Simulation summary

the gas-phase dissociative electron attachment e⁻ + ZnHI → ZnI + H⁻
functional: ωB97M-V//ωB97X-D3(BJ)
remark: not checked against measurements
thermodynamic threshold energy at 0 K: 2.52 eV